Simulation summary

compound	case	method	remark	core-level Cu 2p3/2 binding energy (from the Fermi level, calibrated to one measured line) [eV]	core-level Cu 2p3/2 binding-energy shift (relative to the substrate's own line) [eV]
bare Cu(100)	surface Cu atom (bonded to H and 8 Cu, and to Ge of the adsorbate; 0.1 Å above the adsorbate-free surface's top heavy atom; one of 3 alike) beside reacted GeH4 (split into GeH3 (on Cu) and H (on Cu)), coverage 0.99 per nm²	PBEsol ΔSCF on r²SCAN+rVV10 geometries	its lab check passed, but had no case like this; other products may be lower	932.98	0.17